Calculated properties

rev-vdW-DF2 predicts that Sn8Se7S (space group P1, No. 1) has a mixing energy relative to SnS and SnSe in the Cmc21 structure of 2.098 meV atom⁻¹.